Relaxed structures from a DFT study of interstitial H at the 90° Shockley partial in Si (Fd-3m)

They can include metastable forms and reference structures, such as a clean host or a free molecule. Learned potentials proposed many of the starting structures, and made any amorphous part.

The defect in the dipole's cell (HSi576, charge +1), relaxed in r2SCAN:
577
Lattice="18.8433 -18.9121 -0.0004 21.0148 18.9121 -0.0003 0 0 15.3992" pbc="T T T"
Si 16.451 -12.994 0.039
Si 23.086 -12.981 0.043
Si 18.668 -12.203 0.036
Si 25.26 -12.141 0.04
Si 11.927 -9.851 0.028
Si 7.474 -6.65 0.046
Si 9.705 -5.787 0.043
Si 30.664 3.453 0.02
Si 30.694 5.847 0.018
Si 32.937 6.66 0.034
Si 26.249 9.063 0.001
Si 28.487 9.866 0.029
Si 15.184 12.159 0.04
Si 21.764 12.202 0.028
Si 17.379 12.934 0.008
Si 23.975 12.997 0.041
Si 17.319 15.267 0.02
Si 21.009 -16.148 0.089
Si 16.551 -15.352 0.079
Si 9.697 -3.371 0.064
Si 31.9 -2.924 0.102
Si 5.075 -2.746 0.099
Si 38.096 -0.408 0.096
Si 35.892 0.411 0.068
Si 35.355 2.737 0.087
Si 8.641 2.9 0.127
Si 4.342 3.576 0.096
Si 23.883 15.356 0.077
Si 19.47 16.136 0.061
Si 4.745 -0.39 0.249
Si 2.49 0.406 0.171
Si 32.084 -0.638 0.468
Si 9.088 0.622 0.527
H 33.47 -0.482 1.4
Si 11.356 0.629 1.423
Si 15.737 -0.399 1.695
Si 24.66 0.405 1.729
Si 19.892 -3.551 1.837
Si 13.147 -3.476 1.823
Si 26.467 -3.54 1.849
Si 15.446 -2.745 1.823
Si 22.129 -2.741 1.834
Si 22.399 -0.391 1.77
Si 28.875 -0.422 1.757
Si 17.998 0.39 1.763
Si 18.275 2.739 1.823
Si 24.95 2.752 1.84
Si 11.769 2.911 1.785
Si 20.51 3.544 1.839
Si 13.983 3.595 1.807
Si 14.047 5.934 1.848
Si 15.268 -9.875 1.923
Si 21.95 -9.838 1.92
Si 28.522 -9.788 1.874
Si 17.505 -9.079 1.915
Si 24.148 -9.023 1.915
Si 30.745 -6.77 1.875
Si 17.547 -6.71 1.877
Si 24.175 -6.675 1.881
Si 13.083 -5.857 1.877
Si 19.782 -5.912 1.873
Si 26.385 -5.888 1.869
Si 28.684 -2.785 1.88
Si 34.997 -0.618 1.942
Si 27.243 3.497 1.852
Si 20.624 5.901 1.874
Si 27.32 5.875 1.892
Si 16.255 6.695 1.871
Si 22.855 6.698 1.885
Si 9.684 6.806 1.864
Si 16.283 9.038 1.912
Si 22.897 9.06 1.919
Si 11.905 9.821 1.871
Si 18.483 9.833 1.917
Si 25.126 9.85 1.93
Si 17.694 -16.148 2.004
Si 19.891 -15.349 2.006
Si 19.785 -12.993 1.964
Si 15.27 -12.262 1.953
Si 21.983 -12.193 1.961
Si 10.809 -9.027 1.953
Si 10.826 -6.622 1.956
Si 32.935 -5.99 1.981
Si 6.32 -5.883 1.977
Si 6.25 -3.512 2.012
Si 35.116 -2.935 1.98
Si 8.47 -2.648 2.025
Si 31.703 2.674 2.009
Si 5.436 2.771 2.031
Si 34.059 3.39 1.986
Si 7.564 3.666 2.039
Si 34.043 5.809 1.961
Si 7.506 5.999 1.97
Si 29.577 6.643 1.956
Si 29.6 9.044 1.955
Si 18.459 12.183 1.954
Si 25.11 12.219 1.962
Si 20.652 12.987 1.96
Si 20.556 15.341 1.996
Si 22.746 16.148 2.01
Si 32.909 -3.655 2.068
Si 1.427 -0.404 2.095
Si 39.036 0.405 2.071
Si 5.808 0.425 2.199
Si 31.034 0.396 2.256
Si 8.087 -0.31 2.387
Si 12.371 -0.305 3.419
Si 14.664 0.403 3.596
Si 12.026 -2.648 3.74
Si 19.072 -0.406 3.695
Si 25.576 -0.394 3.714
Si 21.325 0.403 3.706
Si 27.783 0.377 3.652
Si 14.989 2.747 3.724
Si 10.768 3.761 3.736
Si 18.624 -9.857 3.844
Si 25.223 -9.822 3.843
Si 14.159 -9.06 3.843
Si 20.841 -9.059 3.839
Si 27.419 -9.046 3.801
Si 14.194 -6.676 3.805
Si 20.872 -6.701 3.803
Si 27.422 -6.726 3.791
Si 29.642 -6.051 3.791
Si 16.447 -5.91 3.797
Si 23.086 -5.896 3.8
Si 29.654 -3.746 3.783
Si 16.547 -3.546 3.754
Si 23.18 -3.543 3.767
Si 18.808 -2.758 3.758
Si 25.395 -2.748 3.763
Si 28.299 2.698 3.818
Si 21.593 2.754 3.762
Si 17.212 3.533 3.752
Si 23.85 3.549 3.771
Si 17.318 5.889 3.792
Si 23.959 5.911 3.807
Si 10.774 6.066 3.777
Si 12.992 6.742 3.777
Si 19.534 6.687 3.803
Si 26.21 6.685 3.822
Si 19.574 9.043 3.839
Si 12.997 9.063 3.799
Si 15.198 9.821 3.842
Si 21.787 9.843 3.848
Si 21.005 -16.153 3.939
Si 16.517 -15.375 3.908
Si 16.43 -13.012 3.881
Si 23.079 -12.991 3.892
Si 18.651 -12.218 3.879
Si 25.252 -12.155 3.888
Si 11.922 -9.863 3.872
Si 7.475 -6.652 3.897
Si 9.707 -5.789 3.893
Si 9.699 -3.372 3.913
Si 5.074 -2.747 3.949
Si 35.302 2.731 3.91
Si 4.337 3.57 3.944
Si 30.676 5.831 3.914
Si 32.926 6.644 3.888
Si 26.249 9.063 3.853
Si 28.488 9.863 3.882
Si 15.176 12.153 3.898
Si 21.763 12.203 3.883
Si 17.36 12.951 3.896
Si 23.975 12.996 3.892
Si 23.881 15.355 3.929
Si 19.441 16.143 3.927
Si 31.774 -2.86 3.98
Si 37.888 -0.421 3.954
Si 2.489 0.403 4.024
Si 35.566 0.371 4.003
Si 8.643 2.9 3.976
Si 30.63 3.433 3.959
Si 17.289 15.292 3.964
Si 4.745 -0.392 4.1
Si 31.166 -0.616 4.403
Si 9.092 0.622 4.376
Si 11.359 0.629 5.273
Si 28.952 -0.644 5.374
Si 15.739 -0.399 5.546
Si 18 0.388 5.616
Si 24.57 0.422 5.647
Si 11.769 2.912 5.635
Si 28.516 -9.794 5.724
Si 30.733 -6.787 5.726
Si 17.552 -6.7 5.727
Si 24.148 -6.707 5.729
Si 13.084 -5.859 5.726
Si 19.784 -5.908 5.725
Si 26.352 -5.943 5.713
Si 26.399 -3.612 5.689
Si 13.149 -3.477 5.673
Si 19.888 -3.55 5.691
Si 28.605 -2.931 5.68
Si 15.448 -2.746 5.673
Si 22.12 -2.743 5.692
Si 22.343 -0.389 5.659
Si 18.275 2.737 5.674
Si 24.924 2.763 5.711
Si 20.51 3.542 5.692
Si 27.211 3.524 5.738
Si 13.984 3.596 5.657
Si 14.046 5.935 5.698
Si 20.625 5.9 5.725
Si 16.254 6.695 5.721
Si 22.855 6.697 5.737
Si 9.682 6.802 5.714
Si 11.9 9.809 5.725
Si 17.668 -16.154 5.841
Si 19.872 -15.359 5.848
Si 13.078 -13.025 5.815
Si 19.771 -13.003 5.81
Si 15.306 -12.219 5.804
Si 21.971 -12.207 5.808
Si 21.935 -9.854 5.769
Si 15.286 -9.847 5.772
Si 17.518 -9.063 5.764
Si 10.81 -9.032 5.802
Si 24.131 -9.048 5.764
Si 10.828 -6.625 5.804
Si 32.91 -5.981 5.815
Si 6.322 -5.884 5.827
Si 34.156 3.514 5.844
Si 27.309 5.893 5.759
Si 7.503 5.995 5.819
Si 29.569 6.653 5.829
Si 16.281 9.038 5.762
Si 29.599 9.049 5.815
Si 22.898 9.059 5.769
Si 18.482 9.83 5.771
Si 25.127 9.85 5.782
Si 18.457 12.179 5.815
Si 25.111 12.219 5.812
Si 20.646 12.995 5.81
Si 32.851 -3.646 5.887
Si 6.252 -3.513 5.86
Si 34.986 -2.781 5.86
Si 8.472 -2.648 5.873
Si 1.385 -0.407 5.916
Si 38.968 0.396 5.89
Si 31.924 2.68 5.871
Si 5.437 2.77 5.878
Si 7.564 3.664 5.888
Si 20.55 15.352 5.852
Si 22.742 16.15 5.857
Si 34.56 -0.443 5.984
Si 5.815 0.425 6.044
Si 8.092 -0.31 6.235
Si 32.28 0.34 6.197
Si 12.373 -0.305 7.269
Si 28.005 0.318 7.355
Si 14.665 0.404 7.447
Si 25.717 -0.399 7.498
Si 27.42 -6.731 7.641
Si 29.64 -6.054 7.643
Si 16.449 -5.908 7.648
Si 29.642 -3.75 7.619
Si 16.546 -3.545 7.607
Si 23.19 -3.536 7.62
Si 18.806 -2.757 7.614
Si 25.409 -2.745 7.606
Si 12.027 -2.648 7.589
Si 19.054 -0.405 7.563
Si 21.296 0.407 7.586
Si 14.988 2.749 7.575
Si 28.372 2.664 7.619
Si 21.585 2.756 7.622
Si 17.211 3.531 7.602
Si 23.839 3.557 7.638
Si 10.768 3.761 7.586
Si 17.318 5.886 7.64
Si 10.774 6.066 7.628
Si 12.993 6.741 7.628
Si 16.447 -12.995 7.734
Si 23.076 -12.993 7.739
Si 18.663 -12.207 7.731
Si 25.249 -12.158 7.737
Si 11.926 -9.853 7.726
Si 18.632 -9.847 7.695
Si 25.22 -9.825 7.693
Si 14.165 -9.054 7.694
Si 20.847 -9.054 7.69
Si 27.417 -9.05 7.652
Si 14.195 -6.672 7.657
Si 20.878 -6.696 7.655
Si 7.476 -6.648 7.749
Si 23.092 -5.892 7.651
Si 9.709 -5.789 7.742
Si 30.705 5.802 7.75
Si 23.955 5.917 7.665
Si 19.533 6.685 7.653
Si 26.205 6.695 7.684
Si 32.94 6.659 7.74
Si 19.575 9.04 7.688
Si 12.998 9.061 7.651
Si 26.248 9.07 7.709
Si 15.195 9.833 7.687
Si 21.786 9.845 7.696
Si 28.488 9.869 7.737
Si 15.168 12.168 7.732
Si 21.763 12.205 7.727
Si 17.346 12.989 7.73
Si 23.975 12.999 7.738
Si 20.998 -16.153 7.779
Si 16.544 -15.355 7.767
Si 9.701 -3.373 7.762
Si 31.77 -2.878 7.827
Si 5.076 -2.745 7.794
Si 37.931 -0.403 7.836
Si 2.475 0.402 7.844
Si 35.344 2.753 7.776
Si 8.643 2.9 7.826
Si 30.707 3.385 7.775
Si 4.332 3.567 7.789
Si 17.252 15.342 7.774
Si 23.883 15.358 7.774
Si 19.426 16.154 7.776
Si 4.737 -0.391 7.932
Si 35.665 0.394 7.869
Si 31.318 -0.599 8.231
Si 9.095 0.623 8.224
Si 11.359 0.63 9.122
Si 29.063 -0.609 9.188
Si 15.732 -0.399 9.403
Si 26.432 -3.584 9.534
Si 13.147 -3.476 9.524
Si 19.897 -3.545 9.543
Si 28.648 -2.894 9.522
Si 15.446 -2.745 9.526
Si 22.133 -2.738 9.543
Si 22.407 -0.39 9.489
Si 17.989 0.391 9.479
Si 24.67 0.405 9.45
Si 18.269 2.739 9.528
Si 24.96 2.752 9.545
Si 11.769 2.913 9.486
Si 20.503 3.543 9.546
Si 13.982 3.599 9.509
Si 15.292 -9.84 9.624
Si 21.945 -9.843 9.62
Si 28.517 -9.794 9.575
Si 17.524 -9.057 9.616
Si 24.141 -9.036 9.614
Si 30.738 -6.785 9.577
Si 17.558 -6.694 9.579
Si 24.164 -6.693 9.58
Si 13.085 -5.857 9.577
Si 19.791 -5.904 9.577
Si 26.37 -5.922 9.563
Si 27.261 3.491 9.552
Si 14.044 5.939 9.551
Si 20.622 5.899 9.575
Si 27.329 5.871 9.593
Si 16.253 6.696 9.567
Si 22.85 6.702 9.589
Si 9.681 6.802 9.565
Si 16.281 9.038 9.602
Si 22.896 9.063 9.618
Si 11.901 9.811 9.576
Si 18.479 9.839 9.611
Si 25.124 9.857 9.632
Si 18.454 12.192 9.642
Si 17.696 -16.143 9.695
Si 19.892 -15.347 9.7
Si 13.088 -13.017 9.668
Si 19.784 -12.992 9.661
Si 15.316 -12.211 9.655
Si 21.982 -12.197 9.659
Si 10.812 -9.026 9.653
Si 10.828 -6.621 9.656
Si 32.919 -5.984 9.664
Si 6.32 -5.877 9.674
Si 32.867 -3.651 9.728
Si 6.253 -3.507 9.707
Si 35 -2.769 9.706
Si 8.473 -2.647 9.721
Si 39.047 0.412 9.731
Si 31.956 2.658 9.727
Si 5.432 2.771 9.726
Si 34.177 3.523 9.696
Si 7.561 3.664 9.737
Si 7.502 5.996 9.669
Si 29.588 6.635 9.663
Si 29.606 9.04 9.659
Si 25.111 12.224 9.66
Si 20.649 12.994 9.654
Si 20.554 15.349 9.686
Si 22.747 16.15 9.701
Si 1.432 -0.402 9.767
Si 34.631 -0.421 9.835
Si 5.81 0.425 9.882
Si 8.089 -0.309 10.077
Si 32.353 0.321 10.088
Si 12.365 -0.305 11.12
Si 28.073 0.326 11.2
Si 25.772 -0.393 11.344
Si 14.655 0.404 11.299
Si 12.024 -2.648 11.44
Si 19.082 -0.404 11.405
Si 21.341 0.403 11.42
Si 14.985 2.747 11.426
Si 10.766 3.762 11.436
Si 18.64 -9.839 11.546
Si 25.226 -9.818 11.544
Si 14.169 -9.049 11.545
Si 20.855 -9.046 11.541
Si 27.423 -9.041 11.503
Si 14.198 -6.668 11.507
Si 20.888 -6.688 11.506
Si 27.43 -6.72 11.491
Si 29.65 -6.039 11.493
Si 16.452 -5.904 11.499
Si 23.104 -5.883 11.502
Si 29.663 -3.733 11.47
Si 16.55 -3.542 11.457
Si 23.21 -3.527 11.469
Si 18.812 -2.754 11.463
Si 25.435 -2.734 11.455
Si 28.394 2.671 11.468
Si 21.597 2.754 11.463
Si 17.206 3.536 11.454
Si 23.854 3.548 11.469
Si 17.315 5.892 11.491
Si 23.96 5.911 11.505
Si 10.773 6.068 11.479
Si 12.99 6.749 11.482
Si 19.532 6.686 11.5
Si 26.211 6.687 11.515
Si 19.575 9.04 11.528
Si 12.995 9.072 11.508
Si 26.25 9.066 11.55
Si 15.202 9.821 11.532
Si 21.786 9.845 11.545
Si 21.007 -16.148 11.635
Si 16.566 -15.343 11.618
Si 16.46 -12.984 11.584
Si 23.082 -12.987 11.592
Si 18.675 -12.198 11.582
Si 25.254 -12.152 11.589
Si 11.929 -9.847 11.577
Si 7.474 -6.645 11.593
Si 9.706 -5.787 11.592
Si 9.697 -3.371 11.613
Si 5.08 -2.744 11.643
Si 35.373 2.762 11.622
Si 30.73 3.388 11.618
Si 4.339 3.573 11.643
Si 30.716 5.806 11.597
Si 32.949 6.666 11.59
Si 28.487 9.872 11.575
Si 15.185 12.151 11.57
Si 21.766 12.203 11.573
Si 17.361 12.978 11.571
Si 23.977 12.999 11.588
Si 17.281 15.328 11.601
Si 23.888 15.357 11.619
Si 19.451 16.15 11.615
Si 31.802 -2.892 11.677
Si 38.018 -0.401 11.662
Si 2.512 0.41 11.694
Si 35.787 0.414 11.669
Si 8.639 2.902 11.676
Si 4.758 -0.388 11.785
Si 31.389 -0.617 12.121
Si 9.083 0.623 12.075
Si 11.351 0.629 12.973
Si 29.128 -0.587 13.057
Si 15.736 -0.399 13.246
Si 22.432 -0.387 13.338
Si 17.997 0.391 13.315
Si 24.706 0.405 13.3
Si 11.766 2.911 13.335
Si 28.52 -9.784 13.427
Si 30.739 -6.754 13.44
Si 17.561 -6.691 13.429
Si 24.174 -6.683 13.432
Si 13.084 -5.857 13.427
Si 19.795 -5.9 13.426
Si 26.383 -5.908 13.414
Si 26.455 -3.57 13.388
Si 13.147 -3.476 13.374
Si 19.905 -3.541 13.391
Si 28.673 -2.863 13.372
Si 15.446 -2.745 13.374
Si 22.145 -2.734 13.39
Si 18.275 2.74 13.373
Si 24.958 2.755 13.387
Si 20.51 3.545 13.389
Si 27.246 3.504 13.383
Si 13.98 3.596 13.357
Si 14.045 5.935 13.398
Si 20.624 5.902 13.422
Si 27.322 5.88 13.434
Si 16.252 6.698 13.421
Si 22.855 6.698 13.433
Si 9.683 6.809 13.417
Si 11.899 9.834 13.434
Si 13.102 -13.005 13.518
Si 19.787 -12.989 13.515
Si 15.326 -12.203 13.506
Si 21.985 -12.192 13.512
Si 15.297 -9.834 13.474
Si 21.95 -9.838 13.472
Si 17.528 -9.053 13.466
Si 10.811 -9.026 13.503
Si 24.147 -9.028 13.466
Si 10.827 -6.621 13.506
Si 32.943 -6.016 13.505
Si 6.32 -5.882 13.525
Si 32.919 -3.696 13.55
Si 35.045 -2.798 13.534
Si 34.204 3.538 13.545
Si 7.505 6.001 13.521
Si 29.575 6.66 13.491
Si 16.281 9.041 13.458
Si 22.897 9.06 13.466
Si 29.6 9.055 13.498
Si 18.486 9.823 13.455
Si 25.126 9.85 13.479
Si 18.469 12.168 13.478
Si 25.11 12.22 13.51
Si 20.657 12.987 13.502
Si 20.57 15.342 13.529
Si 22.759 16.149 13.549
Si 17.698 -16.142 13.552
Si 19.894 -15.344 13.556
Si 6.249 -3.51 13.56
Si 8.469 -2.647 13.573
Si 1.469 -0.399 13.612
Si 34.805 -0.435 13.603
Si 39.101 0.419 13.566
Si 31.984 2.698 13.58
Si 5.436 2.773 13.58
Si 7.564 3.668 13.589
Si 5.807 0.426 13.746
Si 32.593 0.391 13.832
Si 8.085 -0.309 13.935
Si 12.368 -0.305 14.968
Si 28.131 0.347 15.081
Si 14.661 0.403 15.145
Si 19.073 -0.404 15.244
Si 25.806 -0.394 15.204
Si 27.453 -6.682 15.347
Si 16.449 -5.907 15.347
Si 16.548 -3.544 15.304
Si 23.215 -3.525 15.319
Si 18.809 -2.755 15.307
Si 25.445 -2.731 15.308
Si 12.024 -2.647 15.29
Si 21.327 0.405 15.252
Si 14.988 2.747 15.273
Si 28.365 2.702 15.301
Si 21.596 2.755 15.31
Si 17.21 3.534 15.3
Si 23.855 3.549 15.317
Si 10.767 3.761 15.286
Si 17.318 5.89 15.34
Si 10.774 6.066 15.328
Si 12.993 6.742 15.328
Si 13 9.063 15.35
Si 18.636 -9.844 15.397
Si 25.238 -9.802 15.395
Si 14.164 -9.054 15.395
Si 20.852 -9.047 15.391
Si 27.437 -9.014 15.355
Si 14.196 -6.672 15.357
Si 20.887 -6.689 15.355
Si 29.671 -5.956 15.358
Si 23.104 -5.881 15.351
Si 29.684 -3.618 15.355
Si 23.96 5.911 15.355
Si 19.534 6.688 15.351
Si 26.211 6.684 15.367
Si 19.574 9.044 15.385
Si 15.201 9.826 15.392
Si 21.787 9.843 15.395
